DFT results

- C14H16N2O8Zn [P-1]: r2SCAN+rVV10 ratio of bulk modulus to shear modulus 2.14, vl 4.96 km s⁻¹, transverse elastic wave velocity vt 2.66 km s⁻¹, vm 2.97 km s⁻¹, T_Debye 433 K, minimum phonon thermal conductivity 1.4 W/mK